Relaxed structures from a DFT study of the etch step (*O)3SiCl + H2O(g) → (*O)2SiCl(OH) + *OH (H2O breaking the Si-O back bond) on α-cristobalite SiO2(101) with 4.9 Cl per nm²

They can include metastable forms, forms that only their symmetry keeps from distorting, and reference structures, such as a clean host or a free molecule. Many lattices were held, and may come from another functional. Learned potentials proposed many of the starting structures, and made any amorphous part.

A slab (8 Cl, 10 H, 57 O and 32 Si atoms), relaxed in r2SCAN+rVV10 with the first 40 atoms held:
107
Lattice="12.8567 0 0 -2.0524 12.6918 0 0 0 25" pbc="T T F"
H 7.08 2.814 6
H 3.353 5.987 6
H -0.375 9.16 6
H 8.755 12.333 6
H 1.73 0.184 6.474
H 10.859 3.357 6.474
H 7.132 6.53 6.474
H 3.405 9.703 6.474
O 5.86 1.102 7.332
O 2.133 4.275 7.332
O 11.262 7.448 7.332
O 7.535 10.621 7.332
Si 6.589 2.542 7.355
Si 2.862 5.715 7.355
Si -0.866 8.888 7.355
Si 8.264 12.061 7.355
Si 2.254 0.295 7.843
O 9.267 0.518 7.774
Si 11.383 3.467 7.843
O 5.539 3.691 7.774
Si 7.656 6.64 7.843
O 1.812 6.864 7.774
Si 3.929 9.813 7.843
O 10.941 10.037 7.774
O 0 2.816 7.898
O 9.129 5.989 7.898
O 5.402 9.162 7.898
O 1.675 12.335 7.898
Si 5.232 0.017 8.345
O 2.383 1.84 8.29
Si 1.505 3.19 8.345
O 11.512 5.013 8.29
Si 10.634 6.363 8.345
O 7.785 8.186 8.29
Si 6.907 9.536 8.345
O 4.058 11.358 8.29
O 7.806 2.577 8.414
O 4.078 5.75 8.414
O 0.351 8.923 8.414
O 9.481 12.096 8.414
Si 9.104 1.719 8.843
Si 5.376 4.892 8.842
Si 1.649 8.065 8.842
Si 10.779 11.238 8.845
O 10.408 2.674 8.869
O 6.68 5.847 8.868
O 2.953 9.021 8.868
O -0.772 12.193 8.867
O 5.272 0.651 9.833
O 1.538 3.824 9.834
O 10.661 6.993 9.834
O 6.941 10.168 9.833
O 8.908 1.108 10.325
O 5.175 4.282 10.321
O 1.448 7.451 10.319
O 10.578 10.645 10.33
Si 4.792 0.37 11.347
O 0.366 2.066 11.348
Si 1.057 3.525 11.346
Si 10.176 6.717 11.35
Si 6.462 9.877 11.344
O 9.464 5.267 11.378
O 5.726 8.44 11.363
O 2.042 11.608 11.375
O 11.071 0.62 11.783
Si 9.594 1.261 11.78
O 3.737 1.499 11.804
O 7.327 3.772 11.774
Si 5.851 4.429 11.782
O -0.002 4.652 11.813
O 3.6 6.936 11.775
Si 2.123 7.592 11.781
O 9.118 7.843 11.805
O -0.11 10.137 11.757
Si -1.599 10.768 11.794
O 5.41 11.02 11.795
O 9.719 2.809 12.209
O 5.998 5.982 12.201
O 2.272 9.144 12.202
Si 12.555 0.961 12.323
Si 8.808 4.132 12.31
O 11.443 6.775 12.349
Si 5.082 7.302 12.302
Si 1.369 10.474 12.301
O -1.468 12.312 12.252
O 6.055 0.446 12.354
O 2.315 3.603 12.358
O 7.714 9.937 12.354
O 8.661 0.468 12.838
Si 3.589 2.737 12.836
O 4.915 3.652 12.836
Si -0.147 5.902 12.832
O 1.185 6.81 12.829
Si 8.991 9.083 12.849
O 10.357 9.929 12.824
Si 5.269 12.259 12.818
Cl 12.529 1.714 14.197
Cl 8.721 4.743 14.234
Cl 5.002 7.936 14.22
Cl 1.292 11.099 14.222
O 8.713 11.665 14.49
H 7.853 12.1 14.473
Cl 3.32 2.079 14.721
Cl -0.436 5.278 14.726
Cl 8.712 8.363 14.713
Cl 5.008 11.61 14.715
H 8.898 11.507 15.421

A slab (8 Cl, 10 H, 57 O and 32 Si atoms), relaxed in r2SCAN+rVV10 with the first 40 atoms held:
107
Lattice="12.8567 0 0 -2.0524 12.6918 0 0 0 25" pbc="T T F"
H 7.08 2.814 6
H 3.353 5.987 6
H -0.375 9.16 6
H 8.755 12.333 6
H 1.73 0.184 6.474
H 10.859 3.357 6.474
H 7.132 6.53 6.474
H 3.405 9.703 6.474
O 5.86 1.102 7.332
O 2.133 4.275 7.332
O 11.262 7.448 7.332
O 7.535 10.621 7.332
Si 6.589 2.542 7.355
Si 2.862 5.715 7.355
Si -0.866 8.888 7.355
Si 8.264 12.061 7.355
Si 2.254 0.295 7.843
O 9.267 0.518 7.774
Si 11.383 3.467 7.843
O 5.539 3.691 7.774
Si 7.656 6.64 7.843
O 1.812 6.864 7.774
Si 3.929 9.813 7.843
O 10.941 10.037 7.774
O 0 2.816 7.898
O 9.129 5.989 7.898
O 5.402 9.162 7.898
O 1.675 12.335 7.898
Si 5.232 0.017 8.345
O 2.383 1.84 8.29
Si 1.505 3.19 8.345
O 11.512 5.013 8.29
Si 10.634 6.363 8.345
O 7.785 8.186 8.29
Si 6.907 9.536 8.345
O 4.058 11.358 8.29
O 7.806 2.577 8.414
O 4.078 5.75 8.414
O 0.351 8.923 8.414
O 9.481 12.096 8.414
Si 9.103 1.718 8.844
Si 5.377 4.891 8.843
Si 1.649 8.065 8.838
Si 10.78 11.238 8.844
O 10.407 2.676 8.867
O 6.679 5.85 8.869
O 2.954 9.018 8.87
O -0.775 12.196 8.868
O 5.264 0.661 9.824
O 1.549 3.83 9.83
O 10.666 6.975 9.843
O 6.908 10.185 9.831
O 8.904 1.102 10.316
O 5.182 4.288 10.327
O 1.442 7.452 10.317
O 10.608 10.619 10.326
Si 4.806 0.333 11.335
O 1.983 11.599 11.307
O 0.465 2.062 11.401
Si 1.122 3.532 11.357
O 9.56 5.183 11.396
Si 10.214 6.658 11.36
O 5.746 8.453 11.372
Si 6.44 9.929 11.358
O 11.146 0.618 11.65
O 7.366 3.781 11.736
O 3.611 6.929 11.742
Si 9.629 1.169 11.76
O 3.771 1.474 11.828
Si 5.885 4.412 11.778
O 0.051 4.642 11.833
Si 2.134 7.591 11.767
O 9.136 7.765 11.831
O -0.109 10.079 11.821
Si -1.586 10.74 11.795
O 5.396 11.003 11.915
O 6.01 5.973 12.207
Si 5.096 7.287 12.246
O 2.308 9.143 12.186
O -1.431 12.284 12.24
O 6.062 0.325 12.32
Si 12.59 0.937 12.289
O 9.701 2.709 12.259
O 2.404 3.635 12.33
Si 8.845 4.066 12.32
O 7.738 9.917 12.326
Si 1.389 10.466 12.279
O 11.485 6.761 12.353
O 8.827 0.228 12.769
Si 3.639 2.725 12.841
O 4.978 3.623 12.846
Si -0.105 5.893 12.846
O 1.219 6.816 12.839
Si 8.991 9.038 12.818
O 10.329 9.935 12.823
Si 5.29 12.3 13.017
H 4.977 10.044 14.116
Cl 12.409 1.557 14.204
Cl 8.734 4.726 14.227
Cl 4.969 7.897 14.217
Cl 1.427 11.119 14.201
O 5.113 11.006 14.276
Cl 3.287 2.109 14.724
Cl -0.388 5.258 14.736
Cl 8.669 8.424 14.717
Cl 7.065 0.866 14.847
H 4.871 11.345 15.158

A slab (8 Cl, 10 H, 57 O and 32 Si atoms), relaxed in r2SCAN+rVV10 with the first 40 atoms held:
107
Lattice="12.8567 0 0 -2.0524 12.6918 0 0 0 25" pbc="T T F"
H 7.08 2.814 6
H 3.353 5.987 6
H -0.375 9.16 6
H 8.755 12.333 6
H 1.73 0.184 6.474
H 10.859 3.357 6.474
H 7.132 6.53 6.474
H 3.405 9.703 6.474
O 5.86 1.102 7.332
O 2.133 4.275 7.332
O 11.262 7.448 7.332
O 7.535 10.621 7.332
Si 6.589 2.542 7.355
Si 2.862 5.715 7.355
Si -0.866 8.888 7.355
Si 8.264 12.061 7.355
Si 2.254 0.295 7.843
O 9.267 0.518 7.774
Si 11.383 3.467 7.843
O 5.539 3.691 7.774
Si 7.656 6.64 7.843
O 1.812 6.864 7.774
Si 3.929 9.813 7.843
O 10.941 10.037 7.774
O 0 2.816 7.898
O 9.129 5.989 7.898
O 5.402 9.162 7.898
O 1.675 12.335 7.898
Si 5.232 0.017 8.345
O 2.383 1.84 8.29
Si 1.505 3.19 8.345
O 11.512 5.013 8.29
Si 10.634 6.363 8.345
O 7.785 8.186 8.29
Si 6.907 9.536 8.345
O 4.058 11.358 8.29
O 7.806 2.577 8.414
O 4.078 5.75 8.414
O 0.351 8.923 8.414
O 9.481 12.096 8.414
Si 9.103 1.718 8.845
Si 5.377 4.89 8.843
Si 1.649 8.065 8.838
Si 10.78 11.238 8.845
O 10.407 2.676 8.866
O 6.679 5.85 8.869
O 2.954 9.018 8.87
O -0.775 12.196 8.868
O 5.263 0.661 9.823
O 1.548 3.83 9.829
O 10.667 6.976 9.842
O 6.908 10.184 9.832
O 8.905 1.102 10.317
O 5.183 4.288 10.327
O 1.439 7.451 10.316
O 10.61 10.62 10.326
Si 4.812 0.335 11.336
O 1.996 11.597 11.318
O 0.475 2.057 11.404
Si 1.125 3.53 11.357
O 9.568 5.177 11.391
Si 10.217 6.654 11.36
O 5.744 8.454 11.371
Si 6.442 9.928 11.36
O 11.15 0.621 11.645
O 7.369 3.784 11.733
O 3.612 6.925 11.731
Si 9.631 1.167 11.76
O 3.773 1.475 11.826
Si 5.888 4.413 11.778
O 0.049 4.636 11.834
Si 2.135 7.586 11.764
O 9.137 7.758 11.833
O -0.103 10.083 11.819
Si -1.584 10.739 11.796
O 5.401 11.005 11.918
O 6.012 5.974 12.206
Si 5.094 7.285 12.242
O 2.309 9.137 12.186
O -1.432 12.281 12.247
O 6.074 0.338 12.314
Si 12.592 0.936 12.291
O 9.699 2.705 12.261
O 2.409 3.639 12.327
Si 8.849 4.066 12.318
O 7.741 9.911 12.326
Si 1.394 10.462 12.281
O 11.489 6.759 12.351
O 8.834 0.221 12.77
Si 3.642 2.726 12.839
O 4.982 3.623 12.846
Si -0.104 5.888 12.845
O 1.223 6.808 12.836
Si 8.994 9.032 12.819
O 10.333 9.927 12.821
Si 5.293 12.302 13.017
H 4.921 10.047 14.109
Cl 12.399 1.561 14.203
Cl 8.741 4.732 14.223
Cl 4.957 7.895 14.211
Cl 1.434 11.106 14.207
O 5.064 11.007 14.272
Cl 3.286 2.106 14.72
Cl -0.386 5.256 14.736
Cl 8.674 8.422 14.718
Cl 7.082 0.865 14.848
H 4.803 11.348 15.148

A slab (8 Cl, 10 H, 57 O and 32 Si atoms), relaxed in r2SCAN+rVV10 with the first 40 atoms held:
107
Lattice="12.8567 0 0 -2.0524 12.6918 0 0 0 25" pbc="T T F"
H 7.08 2.814 6
H 3.353 5.987 6
H -0.375 9.16 6
H 8.755 12.333 6
H 1.73 0.184 6.474
H 10.859 3.357 6.474
H 7.132 6.53 6.474
H 3.405 9.703 6.474
O 5.86 1.102 7.332
O 2.133 4.275 7.332
O 11.262 7.448 7.332
O 7.535 10.621 7.332
Si 6.589 2.542 7.355
Si 2.862 5.715 7.355
Si -0.866 8.888 7.355
Si 8.264 12.061 7.355
Si 2.254 0.295 7.843
O 9.267 0.518 7.774
Si 11.383 3.467 7.843
O 5.539 3.691 7.774
Si 7.656 6.64 7.843
O 1.812 6.864 7.774
Si 3.929 9.813 7.843
O 10.941 10.037 7.774
O 0 2.816 7.898
O 9.129 5.989 7.898
O 5.402 9.162 7.898
O 1.675 12.335 7.898
Si 5.232 0.017 8.345
O 2.383 1.84 8.29
Si 1.505 3.19 8.345
O 11.512 5.013 8.29
Si 10.634 6.363 8.345
O 7.785 8.186 8.29
Si 6.907 9.536 8.345
O 4.058 11.358 8.29
O 7.806 2.577 8.414
O 4.078 5.75 8.414
O 0.351 8.923 8.414
O 9.481 12.096 8.414
Si 9.103 1.719 8.846
Si 5.377 4.892 8.843
Si 1.649 8.065 8.842
Si 10.778 11.238 8.842
O 10.409 2.673 8.866
O 6.68 5.848 8.869
O 2.954 9.02 8.868
O -0.774 12.194 8.868
O 5.269 0.649 9.832
O 1.545 3.823 9.833
O 10.671 6.999 9.834
O 6.934 10.168 9.833
O 8.902 1.126 10.331
O 5.179 4.282 10.326
O 1.448 7.455 10.321
O 10.58 10.625 10.32
Si 4.797 0.36 11.347
O 9.514 5.227 11.342
Si 10.194 6.692 11.345
Si 6.45 9.886 11.347
O 0.39 2.088 11.395
Si 1.078 3.545 11.351
O 5.74 8.434 11.367
O 2.007 11.617 11.37
O 11.081 0.624 11.742
Si 9.588 1.243 11.792
O 3.745 1.503 11.798
O 7.351 3.802 11.77
Si 5.872 4.435 11.778
O 0.021 4.672 11.808
O 3.601 6.944 11.769
Si 2.127 7.605 11.779
O 9.127 7.81 11.818
O -0.122 10.111 11.771
Si -1.601 10.761 11.781
O 5.389 11.005 11.809
O 5.993 5.983 12.21
O 2.277 9.158 12.195
O -1.455 12.312 12.21
Si 12.556 0.953 12.305
O 9.711 2.784 12.261
O 2.349 3.633 12.348
Si 8.834 4.131 12.317
Si 5.082 7.306 12.305
O 7.719 9.939 12.345
Si 1.359 10.476 12.303
O 6.055 0.421 12.35
O 11.451 6.773 12.358
O 8.701 0.388 12.819
Si 3.605 2.743 12.82
O 4.95 3.638 12.843
Si -0.13 5.912 12.838
O 1.192 6.832 12.838
Si 8.985 9.066 12.83
O 10.319 9.971 12.824
Si 5.272 12.249 12.851
Cl 12.455 1.569 14.229
Cl 8.815 4.901 14.187
Cl 4.995 7.927 14.225
Cl 1.276 11.1 14.224
O 7.084 2.164 14.436
H 6.232 2.616 14.443
Cl 3.329 2.098 14.714
Cl -0.396 5.253 14.724
Cl 8.694 8.453 14.727
Cl 4.985 11.54 14.716
H 7.393 2.196 15.346

A slab (8 Cl, 10 H, 57 O and 32 Si atoms), relaxed in r2SCAN+rVV10 with the first 40 atoms held:
107
Lattice="12.8567 0 0 -2.0524 12.6918 0 0 0 25" pbc="T T F"
H 7.08 2.814 6
H 3.353 5.987 6
H -0.375 9.16 6
H 8.755 12.333 6
H 1.73 0.184 6.474
H 10.859 3.357 6.474
H 7.132 6.53 6.474
H 3.405 9.703 6.474
O 5.86 1.102 7.332
O 2.133 4.275 7.332
O 11.262 7.448 7.332
O 7.535 10.621 7.332
Si 6.589 2.542 7.355
Si 2.862 5.715 7.355
Si -0.866 8.888 7.355
Si 8.264 12.061 7.355
Si 2.254 0.295 7.843
O 9.267 0.518 7.774
Si 11.383 3.467 7.843
O 5.539 3.691 7.774
Si 7.656 6.64 7.843
O 1.812 6.864 7.774
Si 3.929 9.813 7.843
O 10.941 10.037 7.774
O 0 2.816 7.898
O 9.129 5.989 7.898
O 5.402 9.162 7.898
O 1.675 12.335 7.898
Si 5.232 0.017 8.345
O 2.383 1.84 8.29
Si 1.505 3.19 8.345
O 11.512 5.013 8.29
Si 10.634 6.363 8.345
O 7.785 8.186 8.29
Si 6.907 9.536 8.345
O 4.058 11.358 8.29
O 7.806 2.577 8.414
O 4.078 5.75 8.414
O 0.351 8.923 8.414
O 9.481 12.096 8.414
Si 9.103 1.719 8.843
Si 5.376 4.891 8.843
Si 1.65 8.065 8.842
Si 10.779 11.238 8.842
O 10.408 2.675 8.867
O 6.681 5.848 8.868
O 2.954 9.02 8.868
O -0.774 12.194 8.868
O 5.263 0.649 9.833
O 1.54 3.821 9.833
O 10.67 6.996 9.834
O 6.942 10.167 9.833
O 8.901 1.121 10.327
O 5.179 4.281 10.323
O 1.45 7.456 10.322
O 10.581 10.629 10.323
Si 10.185 6.723 11.348
Si 6.451 9.905 11.348
Si 4.784 0.388 11.352
O 0.352 2.116 11.407
Si 1.067 3.561 11.353
O 9.472 5.273 11.376
O 5.726 8.463 11.385
O 1.988 11.647 11.389
O 11.068 0.62 11.757
Si 9.584 1.257 11.786
O 3.75 1.545 11.794
O 7.327 3.787 11.79
Si 5.85 4.443 11.785
O 0.015 4.707 11.787
O 3.6 6.954 11.78
Si 2.127 7.619 11.781
O 9.131 7.86 11.797
O -0.127 10.122 11.783
Si -1.601 10.782 11.784
O 5.402 11.046 11.786
O 9.719 2.81 12.221
O 6.008 6.001 12.182
O 2.28 9.176 12.18
O -1.453 12.336 12.197
Si 12.544 0.965 12.313
Si 8.814 4.135 12.304
Si 5.083 7.313 12.309
Si 1.356 10.49 12.311
O 6.044 0.442 12.352
O 2.327 3.646 12.356
O 11.437 6.794 12.365
O 7.711 9.967 12.357
O 8.671 0.454 12.835
Si 3.593 2.766 12.844
Si -0.136 5.933 12.831
O 1.181 6.86 12.841
Si 8.984 9.097 12.83
O 10.311 10.01 12.836
Si 5.264 12.275 12.836
O 4.91 3.696 12.855
Cl 12.43 1.557 14.243
Cl 8.755 4.809 14.223
Cl 5.005 7.907 14.239
Cl 1.28 11.082 14.242
Cl 3.268 2.094 14.71
Cl -0.412 5.256 14.709
Cl 8.7 8.441 14.715
Cl 4.994 11.545 14.7
O 6.864 2.064 14.81
H 7.14 2.981 14.913
H 7.336 1.59 15.502

A slab (8 Cl, 10 H, 57 O and 32 Si atoms), relaxed in r2SCAN+rVV10 with the first 40 atoms held:
107
Lattice="12.8567 0 0 -2.0524 12.6918 0 0 0 25" pbc="T T F"
H 7.08 2.814 6
H 3.353 5.987 6
H -0.375 9.16 6
H 8.755 12.333 6
H 1.73 0.184 6.474
H 10.859 3.357 6.474
H 7.132 6.53 6.474
H 3.405 9.703 6.474
O 5.86 1.102 7.332
O 2.133 4.275 7.332
O 11.262 7.448 7.332
O 7.535 10.621 7.332
Si 6.589 2.542 7.355
Si 2.862 5.715 7.355
Si -0.866 8.888 7.355
Si 8.264 12.061 7.355
Si 2.254 0.295 7.843
O 9.267 0.518 7.774
Si 11.383 3.467 7.843
O 5.539 3.691 7.774
Si 7.656 6.64 7.843
O 1.812 6.864 7.774
Si 3.929 9.813 7.843
O 10.941 10.037 7.774
O 0 2.816 7.898
O 9.129 5.989 7.898
O 5.402 9.162 7.898
O 1.675 12.335 7.898
Si 5.232 0.017 8.345
O 2.383 1.84 8.29
Si 1.505 3.19 8.345
O 11.512 5.013 8.29
Si 10.634 6.363 8.345
O 7.785 8.186 8.29
Si 6.907 9.536 8.345
O 4.058 11.358 8.29
O 7.806 2.577 8.414
O 4.078 5.75 8.414
O 0.351 8.923 8.414
O 9.481 12.096 8.414
Si 9.104 1.719 8.842
Si 5.377 4.892 8.843
Si 1.649 8.065 8.842
Si 10.779 11.238 8.843
O 10.408 2.674 8.867
O 6.681 5.848 8.867
O 2.953 9.021 8.868
O -0.774 12.193 8.868
O 5.267 0.645 9.836
O 1.538 3.819 9.835
O 10.668 6.992 9.835
O 6.939 10.166 9.835
O 8.905 1.111 10.322
O 5.178 4.286 10.324
O 1.449 7.459 10.323
O 10.58 10.632 10.324
Si 4.774 0.389 11.35
Si 6.447 9.907 11.349
O 0.32 2.119 11.389
Si 1.046 3.56 11.35
O 9.445 5.298 11.392
Si 10.176 6.736 11.351
O 5.718 8.468 11.392
O 1.988 11.642 11.391
O 11.05 0.611 11.787
Si 9.576 1.273 11.783
O 3.729 1.54 11.78
O 7.322 3.785 11.791
Si 5.847 4.447 11.788
O 0 4.709 11.786
O 3.595 6.956 11.787
Si 2.12 7.612 11.785
O 9.133 7.889 11.784
O -0.136 10.129 11.794
Si -1.611 10.791 11.788
O 5.403 11.061 11.779
O 9.728 2.83 12.184
O 5.997 6.002 12.194
O 2.269 9.17 12.193
O -1.456 12.347 12.193
Si 12.533 0.972 12.317
Si 8.806 4.145 12.317
Si 5.077 7.319 12.322
Si 1.35 10.486 12.309
O 6.023 0.455 12.37
O 2.299 3.629 12.368
O 11.429 6.802 12.367
O 7.701 9.98 12.364
O 8.627 0.514 12.838
Si 3.578 2.761 12.832
O 4.899 3.683 12.842
Si -0.151 5.932 12.835
O 1.173 6.851 12.84
Si 8.976 9.109 12.836
O 10.299 10.031 12.845
Si 5.255 12.282 12.831
Cl 12.454 1.579 14.241
Cl 8.736 4.742 14.245
Cl 4.996 7.923 14.247
Cl 1.283 11.088 14.244
Cl 3.306 2.071 14.705
Cl -0.429 5.256 14.71
Cl 8.687 8.435 14.709
Cl 4.99 11.594 14.704
H 3.101 9.507 15.849
O 3.436 9.454 16.75
H 3.159 10.283 17.152

A slab (8 Cl, 10 H, 57 O and 32 Si atoms), relaxed in r2SCAN+rVV10 with the first 40 atoms held:
107
Lattice="12.8567 0 0 -2.0524 12.6918 0 0 0 25" pbc="T T F"
H 7.08 2.814 6
H 3.353 5.987 6
H -0.375 9.16 6
H 8.755 12.333 6
H 1.73 0.184 6.474
H 10.859 3.357 6.474
H 7.132 6.53 6.474
H 3.405 9.703 6.474
O 5.86 1.102 7.332
O 2.133 4.275 7.332
O 11.262 7.448 7.332
O 7.535 10.621 7.332
Si 6.589 2.542 7.355
Si 2.862 5.715 7.355
Si -0.866 8.888 7.355
Si 8.264 12.061 7.355
Si 2.254 0.295 7.843
O 9.267 0.518 7.774
Si 11.383 3.467 7.843
O 5.539 3.691 7.774
Si 7.656 6.64 7.843
O 1.812 6.864 7.774
Si 3.929 9.813 7.843
O 10.941 10.037 7.774
O 0 2.816 7.898
O 9.129 5.989 7.898
O 5.402 9.162 7.898
O 1.675 12.335 7.898
Si 5.232 0.017 8.345
O 2.383 1.84 8.29
Si 1.505 3.19 8.345
O 11.512 5.013 8.29
Si 10.634 6.363 8.345
O 7.785 8.186 8.29
Si 6.907 9.536 8.345
O 4.058 11.358 8.29
O 7.806 2.577 8.414
O 4.078 5.75 8.414
O 0.351 8.923 8.414
O 9.481 12.096 8.414
Si 5.379 4.893 8.846
Si 1.65 8.067 8.837
Si 10.781 11.24 8.843
Si 9.1 1.715 8.85
O 10.407 2.67 8.867
O 6.683 5.846 8.867
O 2.954 9.02 8.868
O -0.772 12.196 8.867
O 5.259 0.647 9.834
O 1.514 3.812 9.838
O 10.666 6.998 9.834
O 6.954 10.177 9.822
O 8.873 1.123 10.334
O 5.185 4.301 10.336
O 1.441 7.461 10.316
O 10.616 10.64 10.331
Si 4.743 0.477 11.347
Si 0.957 3.585 11.334
Si 10.138 6.767 11.341
O 5.858 8.305 11.284
Si 6.408 9.839 11.3
O 0.179 2.171 11.388
O 9.374 5.34 11.37
O 2.056 11.697 11.519
O 5.198 10.845 11.634
O 3.584 1.571 11.655
O -0.059 4.773 11.729
Si 9.495 1.297 11.813
Si 5.797 4.414 11.829
O 3.588 6.983 11.779
Si 2.109 7.631 11.775
O 9.112 7.941 11.752
Si -1.629 10.848 11.812
O 10.953 0.6 11.858
O 7.281 3.775 11.877
O -0.134 10.232 11.898
O 9.695 2.866 12.172
O 2.254 9.189 12.172
O -1.516 12.412 12.197
Si 12.439 1.011 12.336
Si 8.782 4.185 12.326
O 5.926 5.941 12.325
Si 5.088 7.311 12.285
O 5.939 0.784 12.378
O 2.186 3.644 12.381
O 11.377 6.832 12.379
O 7.624 9.988 12.363
Si 1.379 10.521 12.371
H 4.938 10.866 12.575
Si 3.461 2.738 12.773
O 4.8 3.629 12.821
Si -0.186 5.969 12.812
O 1.144 6.883 12.827
Si 8.93 9.153 12.812
O 10.247 10.089 12.838
O 8.53 0.596 12.895
Si 7.05 0.52 13.513
Cl 4.999 8.127 14.142
O 4.821 11.712 14.137
Cl 8.809 4.837 14.237
Cl 12.392 1.622 14.262
Cl 1.411 11.013 14.351
Cl 3.179 1.955 14.611
Cl -0.422 5.259 14.681
Cl 8.681 8.452 14.686
H 4.031 11.537 14.663
Cl 6.844 1.893 14.982

A slab (8 Cl, 10 H, 57 O and 32 Si atoms), relaxed in r2SCAN+rVV10 with the first 40 atoms held:
107
Lattice="12.8567 0 0 -2.0524 12.6918 0 0 0 25" pbc="T T F"
H 7.08 2.814 6
H 3.353 5.987 6
H -0.375 9.16 6
H 8.755 12.333 6
H 1.73 0.184 6.474
H 10.859 3.357 6.474
H 7.132 6.53 6.474
H 3.405 9.703 6.474
O 5.86 1.102 7.332
O 2.133 4.275 7.332
O 11.262 7.448 7.332
O 7.535 10.621 7.332
Si 6.589 2.542 7.355
Si 2.862 5.715 7.355
Si -0.866 8.888 7.355
Si 8.264 12.061 7.355
Si 2.254 0.295 7.843
O 9.267 0.518 7.774
Si 11.383 3.467 7.843
O 5.539 3.691 7.774
Si 7.656 6.64 7.843
O 1.812 6.864 7.774
Si 3.929 9.813 7.843
O 10.941 10.037 7.774
O 0 2.816 7.898
O 9.129 5.989 7.898
O 5.402 9.162 7.898
O 1.675 12.335 7.898
Si 5.232 0.017 8.345
O 2.383 1.84 8.29
Si 1.505 3.19 8.345
O 11.512 5.013 8.29
Si 10.634 6.363 8.345
O 7.785 8.186 8.29
Si 6.907 9.536 8.345
O 4.058 11.358 8.29
O 7.806 2.577 8.414
O 4.078 5.75 8.414
O 0.351 8.923 8.414
O 9.481 12.096 8.414
Si 9.101 1.716 8.848
Si 5.379 4.893 8.846
Si 1.65 8.067 8.839
Si 10.78 11.239 8.841
O 10.407 2.671 8.867
O 6.683 5.846 8.868
O 2.955 9.019 8.868
O -0.773 12.195 8.867
O 5.258 0.633 9.842
O 1.519 3.814 9.837
O 10.668 7.002 9.832
O 6.959 10.173 9.824
O 8.879 1.124 10.332
O 5.185 4.3 10.335
O 1.445 7.462 10.319
O 10.592 10.638 10.325
Si 0.975 3.575 11.335
Si 10.143 6.763 11.338
O 5.869 8.292 11.286
Si 6.408 9.829 11.298
Si 4.748 0.443 11.357
O 0.209 2.155 11.384
O 9.378 5.338 11.358
O 2.049 11.67 11.519
O 5.189 10.827 11.623
O 3.603 1.546 11.679
O -0.052 4.751 11.74
O 10.972 0.601 11.842
Si 9.515 1.301 11.804
Si 5.804 4.403 11.826
O 3.591 6.982 11.781
Si 2.109 7.628 11.782
O 9.114 7.933 11.759
O -0.14 10.199 11.838
Si -1.627 10.832 11.797
O 7.292 3.768 11.862
O 9.713 2.87 12.164
O 2.246 9.179 12.198
O -1.501 12.394 12.189
Si 12.461 0.997 12.327
Si 8.79 4.182 12.314
O 5.928 5.93 12.328
Si 5.093 7.3 12.283
O 5.958 0.718 12.384
O 2.21 3.634 12.376
O 11.384 6.819 12.375
O 7.62 9.982 12.37
Si 1.352 10.506 12.379
H 4.886 10.817 12.548
Si 3.478 2.724 12.784
O 4.822 3.608 12.822
Si -0.182 5.955 12.814
O 1.151 6.862 12.826
Si 8.933 9.15 12.811
O 10.248 10.084 12.834
O 8.558 0.599 12.891
Si 7.076 0.496 13.51
Cl 5.008 8.116 14.144
O 4.751 11.701 14.123
Cl 8.807 4.842 14.224
Cl 12.407 1.605 14.255
Cl 1.277 11.01 14.337
Cl 3.194 1.968 14.631
Cl -0.426 5.253 14.686
Cl 8.684 8.46 14.693
H 5.228 11.41 14.905
Cl 6.907 1.874 14.98

A slab (8 Cl, 10 H, 57 O and 32 Si atoms), relaxed in r2SCAN+rVV10 with the first 40 atoms held:
107
Lattice="12.8567 0 0 -2.0524 12.6918 0 0 0 25" pbc="T T F"
H 7.08 2.814 6
H 3.353 5.987 6
H -0.375 9.16 6
H 8.755 12.333 6
H 1.73 0.184 6.474
H 10.859 3.357 6.474
H 7.132 6.53 6.474
H 3.405 9.703 6.474
O 5.86 1.102 7.332
O 2.133 4.275 7.332
O 11.262 7.448 7.332
O 7.535 10.621 7.332
Si 6.589 2.542 7.355
Si 2.862 5.715 7.355
Si -0.866 8.888 7.355
Si 8.264 12.061 7.355
Si 2.254 0.295 7.843
O 9.267 0.518 7.774
Si 11.383 3.467 7.843
O 5.539 3.691 7.774
Si 7.656 6.64 7.843
O 1.812 6.864 7.774
Si 3.929 9.813 7.843
O 10.941 10.037 7.774
O 0 2.816 7.898
O 9.129 5.989 7.898
O 5.402 9.162 7.898
O 1.675 12.335 7.898
Si 5.232 0.017 8.345
O 2.383 1.84 8.29
Si 1.505 3.19 8.345
O 11.512 5.013 8.29
Si 10.634 6.363 8.345
O 7.785 8.186 8.29
Si 6.907 9.536 8.345
O 4.058 11.358 8.29
O 7.806 2.577 8.414
O 4.078 5.75 8.414
O 0.351 8.923 8.414
O 9.481 12.096 8.414
Si 5.378 4.892 8.846
Si 1.648 8.065 8.841
Si 10.78 11.24 8.84
Si 9.101 1.716 8.851
O 10.407 2.671 8.865
O 6.681 5.848 8.867
O 2.955 9.024 8.877
O -0.771 12.194 8.867
O 5.263 0.632 9.843
O 1.523 3.817 9.836
O 10.662 7 9.833
O 6.949 10.159 9.832
O 8.878 1.116 10.328
O 5.178 4.298 10.332
O 1.443 7.457 10.319
O 10.596 10.632 10.32
Si 0.984 3.561 11.336
O 9.397 5.302 11.345
Si 10.137 6.74 11.339
O 5.818 8.276 11.262
Si 6.409 9.789 11.305
Si 4.782 0.428 11.371
O 0.218 2.142 11.364
H 4.314 10.54 11.445
O 2.129 11.617 11.479
O 3.611 1.491 11.724
O 10.982 0.591 11.815
Si 9.51 1.265 11.809
O 7.293 3.765 11.837
Si 5.805 4.387 11.822
O -0.036 4.74 11.753
O 3.576 6.954 11.793
Si 2.1 7.612 11.786
O 9.1 7.903 11.766
O -0.124 10.205 11.82
Si -1.622 10.824 11.792
O 5.199 10.78 11.751
O 9.692 2.832 12.191
O 2.266 9.171 12.181
O -1.499 12.383 12.189
Si 12.462 0.99 12.314
Si 8.788 4.16 12.314
O 5.924 5.915 12.329
Si 5.078 7.275 12.291
O 6.002 0.663 12.377
O 2.223 3.602 12.371
O 11.378 6.802 12.373
O 7.615 9.958 12.363
Si 1.367 10.503 12.366
Si 3.486 2.696 12.805
O 4.827 3.585 12.811
Si -0.188 5.942 12.824
O 1.132 6.871 12.834
Si 8.934 9.129 12.814
O 10.254 10.058 12.816
O 8.576 0.503 12.862
Si 7.107 0.411 13.539
H 4.989 10.928 13.871
Cl 5.014 8.115 14.138
Cl 12.409 1.611 14.235
Cl 8.795 4.862 14.206
Cl 1.306 11.04 14.306
O 4.84 11.741 14.368
Cl 3.201 1.986 14.665
Cl -0.432 5.248 14.696
Cl 8.687 8.462 14.697
Cl 6.931 1.9 14.898
